La3NSe3 [P21/c] / r2SCAN+rVV10 shifted to the HSE06 gap / refractive index at 589 nm (along b): 2.81 / refractive index at 589 nm (at 21° from c): 2.83 / refractive index at 589 nm (at 16° from a): 2.87
Cs<sub>2</sub>CuSe<sub>2</sub>O<sub>8</sub> [#2] / r2SCAN shifted to the HSE06 gap / onset of direct absorption at 1 per μm: 4.19 eV / computed onset above band gap: 0.02 eV / onset of direct absorption at 10 per μm: 5.17 eV / direct absorption at 589 nm: 0.00 per μm / efficiency of an ideal solar cell 0.5 μm thick by direct absorption: 0.0 %
CaInMoF6 [P-31c] / r2SCAN+U / electrons per atom (filled shells, F 2p): 5.7 / band centre from the valence band top (filled shells, F 2p): -4.62 eV
BiSn<sub>2</sub>Sr<sub>2</sub> [#127] / r2SCAN+rVV10 / bulk modulus: 41 GPa
Li3PtIn3O8 [R-3m] / r2SCAN shifted to the HSE06 gap / refractive index at 589 nm (across c): 2.12 / refractive index at 589 nm (along c): 1.98
NiTlCsF<sub>6</sub> [#74] / r2SCAN+U / nearest neighbours (Ni–F): 1.95 Å / nearest neighbours (Tl–F): 2.15 Å / nearest neighbours (Cs–F): 3.09 Å
MnHg<sub>2</sub>RbBr<sub>8</sub> [#2] / r2SCAN+U+rVV10 / site moments (Mn): 3.96 μB
monoclinic Pr<sub>2</sub>SiO<sub>4</sub>Te / DFT-r2SCAN / bulk over shear modulus: 2.13 / longitudinal sound speed: 4.78 km/s / transverse sound speed: 2.57 km/s / mean sound speed: 2.87 km/s / Debye temperature: 328 K / minimum lattice thermal conductivity: 0.81 W/(m K)